{"formula": "Ga2O3 in the amorphous state", "case": "Ga atom (bonded to 5 O; 3.66 Å from the defect) at an O vacancy (charge +2; the missing O was bonded to 3 Ga; nearest metals Ga at 1.6 Å, Ga at 2.1 Å, Ga at 2.2 Å, Ga at 3.1 Å and Ga at 3.3 Å)", "xc": "DFT (r2SCAN)", "remark": "not checked against measurements; a learned potential made the glass; includes a lasting rearrangement of the glass; without the cell's charged background, about 0.2 eV higher per unit of positive charge; with the core hole its sign may differ", "initial-state gallium 1s core-electron binding energy minus its mean value in the film without defects [eV]": 0.25, "initial-state contribution to the Ga 1s binding energy shift, referenced to the same atom with no defect present [eV]": -0.23}
{"formula": "amorphous oxide of Ga and Zn in the atomic ratio 5:1", "case": "Ga atom (with a share of the trapped electrons; neighbours O at 1.84, 1.92 and 1.95 Å; nearest metal Ga at 2.47 Å; 1.65 Å from the defect) at an O vacancy with one H 2.8 Å away (charge -1; as H on metal; the missing O was bonded to 3 Ga; the metals nearest to the vacant site are Ga at 1.5 Å, Ga at 1.6 Å, Ga at 2.3 Å, Ga at 2.9 Å and Ga at 3.1 Å)", "xc": "DFT (r2SCAN)", "remark": "not checked against measurements; a learned potential made the glass; metals trap two of the electrons; without the cell's charged background, about 0.2 eV higher per unit of positive charge; with the core hole its sign may differ", "initial-state gallium 1s core-electron binding energy minus its mean value in the film without defects [eV]": -0.45, "initial-state contribution to the Ga 1s binding energy shift, referenced to the same atom with no defect present [eV]": 0.14}
{"formula": "amorphous In-Ga-Zn oxide (In:Ga:Zn = 1:1:2)", "case": "Ga atom (bonded to 4 O and 1 H; to 4 O without the defect; 1.78 Å from the defect) at an O vacancy with one H 3.1 Å away (charge -1; as H on metal; the missing O was bonded to 2 Ga and 1 Zn; the metals nearest to the vacant site are In at 1.8 Å, Zn at 2.1 Å, Ga at 2.7 Å, In at 3.0 Å and Ga at 3.1 Å)", "xc": "DFT (r2SCAN)", "remark": "not checked against measurements; a learned potential made the glass; it may ionize in a larger cell; metals trap two of the electrons, and in HSE06 such forms are almost never as stable as charge +1; without the cell's charged background, about 0.2 eV higher per unit of positive charge; with the core hole its sign may differ", "initial-state gallium 1s core-electron binding energy minus its mean value in the film without defects [eV]": 0.30, "initial-state contribution to the Ga 1s binding energy shift, referenced to the same atom with no defect present [eV]": 0.11}
{"formula": "amorphous In-Ga oxide (In:Ga = 2:1)", "case": "Ga atom (bonded to 5 O; to 4 O without the defect; 3.05 Å from the defect) at an O vacancy (charge 0; the missing O was bonded to 2 In and 1 Ga; nearest metals Ga at 1.7 Å, In at 1.9 Å, In at 2.4 Å, In at 3.0 Å and Ga at 3.1 Å)", "xc": "DFT (r2SCAN)", "remark": "not checked against measurements; a learned potential made the glass; with the core hole its sign may differ", "initial-state gallium 1s core-electron binding energy minus its mean value in the film without defects [eV]": 0.24, "initial-state contribution to the Ga 1s binding energy shift, referenced to the same atom with no defect present [eV]": -0.16}
{"formula": "amorphous oxide of In and Ga in the atomic ratio 1:5", "case": "Ga atom (bonded to 4 O; 2.74 Å from the defect) at an O vacancy (charge +2; the missing O was bonded to 2 Ga; nearest metals Ga at 2.7 Å, Ga at 2.7 Å, Ga at 2.9 Å, Ga at 2.9 Å and Ga at 3.4 Å)", "xc": "DFT (r2SCAN)", "remark": "not checked against measurements; a learned potential made the glass; includes a lasting rearrangement of the glass; without the cell's charged background, about 0.2 eV higher per unit of positive charge; with the core hole its sign may differ", "initial-state gallium 1s core-electron binding energy minus its mean value in the film without defects [eV]": -0.19, "initial-state contribution to the Ga 1s binding energy shift, referenced to the same atom with no defect present [eV]": -0.22}
{"formula": "In-Ga-Zn oxide (amorphous, 2:3:1 metal atomic ratio)", "case": "Ga atom (neighbours O at 1.80, 1.84, 1.86 and 1.86 Å; nearest metal Ga at 2.96 Å), defect-free, quenched sample 7", "xc": "DFT (r2SCAN)", "remark": "not checked against measurements; a learned potential made the glass", "initial-state gallium 1s core-electron binding energy minus its mean value in the film without defects [eV]": -0.28}
{"formula": "amorphous Ga-Zn oxide (Ga:Zn = 1:2)", "case": "Ga atom (neighbours O at 1.80, 1.84, 1.85 and 1.85 Å; nearest metal Ga at 3.09 Å), defect-free, quenched sample 7", "xc": "DFT (r2SCAN)", "remark": "not checked against measurements; a learned potential made the glass", "initial-state gallium 1s core-electron binding energy minus its mean value in the film without defects [eV]": -0.13}
{"formula": "In-Ga-Zn oxide (amorphous, 1:2:1 metal atomic ratio)", "case": "Ga atom (bonded to 4 O; 2.86 Å from the defect) at interstitial H (charge +1; as a hydroxyl; nearest metals Ga at 2.3 Å, Ga at 2.4 Å, In at 2.8 Å, Ga at 2.9 Å and In at 3.0 Å)", "xc": "DFT (r2SCAN)", "remark": "not checked against measurements; a learned potential made the glass; includes a lasting rearrangement of the glass; without the cell's charged background, about 0.2 eV higher per unit of positive charge; with the core hole its sign may differ", "initial-state gallium 1s core-electron binding energy minus its mean value in the film without defects [eV]": 0.45, "initial-state contribution to the Ga 1s binding energy shift, referenced to the same atom with no defect present [eV]": 0.23}
{"formula": "amorphous In-Ga-Zn oxide (In:Ga:Zn = 2:1:2)", "case": "Ga atom (neighbours O at 1.83, 1.87 and 1.88 Å; H at 1.58 Å; nearest metal In at 3.04 Å; 1.58 Å from the defect) at an O vacancy holding one H (charge -1; as H on metal; the missing O was bonded to 1 Ga and 3 Zn; nearest metals Zn at 1.7 Å, Ga at 2.1 Å, Zn at 2.5 Å, Zn at 2.8 Å and In at 2.8 Å)", "xc": "DFT (r2SCAN)", "remark": "not checked against measurements; a learned potential made the glass; it may ionize in a larger cell; metals trap two of the electrons, and in HSE06 such forms are almost never as stable as charge +1; without the cell's charged background, about 0.2 eV higher per unit of positive charge; with the core hole its sign may differ", "initial-state gallium 1s core-electron binding energy minus its mean value in the film without defects [eV]": -0.08, "initial-state contribution to the Ga 1s binding energy shift, referenced to the same atom with no defect present [eV]": 0.03}
{"formula": "amorphous InGaZnO4", "case": "Ga atom (bonded to 4 O; 3.90 Å from the defect) at an O vacancy with one H 2.7 Å away (charge -1; as H on metal; the missing O was bonded to 1 In and 2 Zn; the metals nearest to the vacant site are Zn at 1.2 Å, Zn at 1.8 Å, In at 2.3 Å, Ga at 2.9 Å and Ga at 2.9 Å)", "xc": "DFT (r2SCAN)", "remark": "not checked against measurements; a learned potential made the glass; metals trap two of the electrons, and in HSE06 such forms are almost never as stable as charge +1; without the cell's charged background, about 0.2 eV higher per unit of positive charge; with the core hole its sign may differ", "initial-state gallium 1s core-electron binding energy minus its mean value in the film without defects [eV]": 0.38, "initial-state contribution to the Ga 1s binding energy shift, referenced to the same atom with no defect present [eV]": 0.00}
{"formula": "amorphous oxide of In and Ga in the atomic ratio 1:2", "case": "Ga atom (bonded to 4 O; 3.51 Å from the defect) at interstitial H (charge +1; as a hydroxyl; nearest metals Ga at 2.3 Å, In at 2.7 Å, Ga at 3.1 Å, In at 3.3 Å and Ga at 3.3 Å)", "xc": "DFT (r2SCAN)", "remark": "not checked against measurements; a learned potential made the glass; without the cell's charged background, about 0.2 eV higher per unit of positive charge; with the core hole its sign may differ", "initial-state gallium 1s core-electron binding energy minus its mean value in the film without defects [eV]": -0.14, "initial-state contribution to the Ga 1s binding energy shift, referenced to the same atom with no defect present [eV]": 0.12}
{"formula": "amorphous oxide of In and Ga in the atomic ratio 1:1", "case": "Ga atom (neighbours O at 1.81, 1.82 and 1.87 Å; H at 1.67 Å; nearest metal Ga at 3.01 Å; 1.67 Å from the defect) at interstitial H (charge -1; as H on metal; nearest metals Ga at 1.7 Å, In at 1.8 Å, Ga at 2.7 Å, In at 3.1 Å and Ga at 3.3 Å)", "xc": "DFT (r2SCAN)", "remark": "not checked against measurements; a learned potential made the glass; usually not the lowest form at this charge; includes a lasting rearrangement of the glass; without the cell's charged background, about 0.2 eV higher per unit of positive charge; with the core hole its sign may differ", "initial-state gallium 1s core-electron binding energy minus its mean value in the film without defects [eV]": 0.14, "initial-state contribution to the Ga 1s binding energy shift, referenced to the same atom with no defect present [eV]": 0.57}
{"formula": "amorphous oxide of Ga and Zn in the atomic ratio 1:1", "case": "Ga atom (bonded to 5 O; 3.78 Å from the defect) at an O vacancy holding one H (charge +1; as H on metal; the missing O was bonded to 2 Ga and 1 Zn; nearest metals Ga at 1.8 Å, Ga at 2.7 Å, Zn at 3.0 Å, Zn at 3.5 Å and Ga at 3.6 Å)", "xc": "DFT (r2SCAN)", "remark": "not checked against measurements; a learned potential made the glass; without the cell's charged background, about 0.2 eV higher per unit of positive charge; with the core hole its sign may differ", "initial-state gallium 1s core-electron binding energy minus its mean value in the film without defects [eV]": 0.38, "initial-state contribution to the Ga 1s binding energy shift, referenced to the same atom with no defect present [eV]": 0.37}
{"formula": "amorphous Ga-Zn oxide (Ga:Zn = 2:1)", "case": "Ga atom (bonded to 5 O; 3.60 Å from the defect) at an O vacancy with one H 2.0 Å away (charge -1; as H on metal; the missing O was bonded to 2 Ga and 2 Zn; the metals nearest to the vacant site are Ga at 1.5 Å, Zn at 1.6 Å, Ga at 2.0 Å, Zn at 2.7 Å and Zn at 2.8 Å)", "xc": "DFT (r2SCAN)", "remark": "not checked against measurements; a learned potential made the glass; metals trap two of the electrons; without the cell's charged background, about 0.2 eV higher per unit of positive charge; with the core hole its sign may differ", "initial-state gallium 1s core-electron binding energy minus its mean value in the film without defects [eV]": -0.44, "initial-state contribution to the Ga 1s binding energy shift, referenced to the same atom with no defect present [eV]": -0.20}
{"formula": "amorphous In-Ga-Zn oxide (In:Ga:Zn = 1:4:1)", "case": "Ga atom (bonded to 4 O; 3.12 Å from the defect) at interstitial H (charge +1; as a hydroxyl; nearest metals Ga at 2.4 Å, Zn at 2.5 Å, Ga at 3.1 Å, Ga at 3.2 Å and Ga at 3.3 Å)", "xc": "DFT (r2SCAN)", "remark": "not checked against measurements; a learned potential made the glass; includes a lasting rearrangement of the glass; without the cell's charged background, about 0.2 eV higher per unit of positive charge; with the core hole its sign may differ", "initial-state gallium 1s core-electron binding energy minus its mean value in the film without defects [eV]": 0.08, "initial-state contribution to the Ga 1s binding energy shift, referenced to the same atom with no defect present [eV]": 0.16}
{"formula": "In-Ga-Zn oxide (amorphous, 1:1:4 metal atomic ratio)", "case": "Ga atom (bonded to 4 O; 2.94 Å from the defect) at an O vacancy (charge +2; the missing O was bonded to 1 Ga and 2 Zn; nearest metals Zn at 2.1 Å, Zn at 2.3 Å, Ga at 2.9 Å, Zn at 3.1 Å and Zn at 3.2 Å)", "xc": "DFT (r2SCAN)", "remark": "not checked against measurements; a learned potential made the glass; without the cell's charged background, about 0.2 eV higher per unit of positive charge; with the core hole its sign may differ", "initial-state gallium 1s core-electron binding energy minus its mean value in the film without defects [eV]": 0.78, "initial-state contribution to the Ga 1s binding energy shift, referenced to the same atom with no defect present [eV]": 0.61}
{"formula": "In-Ga-Zn oxide (amorphous, 1:3:6 metal atomic ratio)", "case": "Ga atom (with a share of the trapped electrons; neighbours O at 1.91, 1.92 and 1.96 Å; nearest metal Zn at 2.49 Å; 1.54 Å from the defect) at an O vacancy with one H 2.9 Å away (charge -1; as H on metal; the missing O was bonded to 1 Ga and 2 Zn; the metals nearest to the vacant site are Ga at 1.5 Å, Zn at 1.7 Å, Zn at 1.8 Å, Zn at 2.7 Å and Ga at 3.3 Å)", "xc": "DFT (r2SCAN)", "remark": "not checked against measurements; a learned potential made the glass; metals trap two of the electrons, and in HSE06 such forms are almost never as stable as charge +1; without the cell's charged background, about 0.2 eV higher per unit of positive charge; with the core hole its sign may differ", "initial-state gallium 1s core-electron binding energy minus its mean value in the film without defects [eV]": 0.09, "initial-state contribution to the Ga 1s binding energy shift, referenced to the same atom with no defect present [eV]": 0.14}
{"formula": "amorphous oxide of Ga and Zn in the atomic ratio 1:5", "case": "Ga atom (bonded to 4 O and 1 H; to 4 O without the defect; 1.84 Å from the defect) at an O vacancy holding one H (charge -1; as H on metal; the missing O was bonded to 1 Ga and 3 Zn; nearest metals Ga at 1.6 Å, Zn at 1.8 Å, Zn at 2.1 Å, Zn at 2.7 Å and Ga at 3.2 Å)", "xc": "DFT (r2SCAN)", "remark": "not checked against measurements; a learned potential made the glass; metals trap two of the electrons, and in HSE06 such forms are almost never as stable as charge +1; without the cell's charged background, about 0.2 eV higher per unit of positive charge; with the core hole its sign may differ", "initial-state gallium 1s core-electron binding energy minus its mean value in the film without defects [eV]": 0.01, "initial-state contribution to the Ga 1s binding energy shift, referenced to the same atom with no defect present [eV]": -0.15}
{"formula": "amorphous In-Ga-Zn oxide (In:Ga:Zn = 4:1:1)", "case": "Ga atom (bonded to 4 O; 3.96 Å from the defect) at an O vacancy (charge 0; the missing O was bonded to 3 In and 1 Zn; nearest metals In at 1.9 Å, In at 2.2 Å, Zn at 2.5 Å, In at 2.6 Å and Ga at 3.2 Å)", "xc": "DFT (r2SCAN)", "remark": "not checked against measurements; a learned potential made the glass; with the core hole its sign may differ", "initial-state gallium 1s core-electron binding energy minus its mean value in the film without defects [eV]": 0.00, "initial-state contribution to the Ga 1s binding energy shift, referenced to the same atom with no defect present [eV]": 0.10}
{"formula": "In-Ga-Zn oxide (amorphous, 3:2:1 metal atomic ratio)", "case": "Ga atom (bonded to 4 O; 3.98 Å from the defect) at an O vacancy holding one H (charge +1; as H on metal; the missing O was bonded to 1 In, 1 Ga and 1 Zn; nearest metals Ga at 1.8 Å, In at 2.1 Å, Zn at 2.3 Å, Ga at 3.1 Å and In at 3.7 Å)", "xc": "DFT (r2SCAN)", "remark": "not checked against measurements; a learned potential made the glass; without the cell's charged background, about 0.2 eV higher per unit of positive charge; with the core hole its sign may differ", "initial-state gallium 1s core-electron binding energy minus its mean value in the film without defects [eV]": -0.46, "initial-state contribution to the Ga 1s binding energy shift, referenced to the same atom with no defect present [eV]": -0.08}